Formula, Symmetry, Theory, Volume [Å³/atom]
intermetallic Co2PdAu5Ni6, C2, PBEsol, 13.2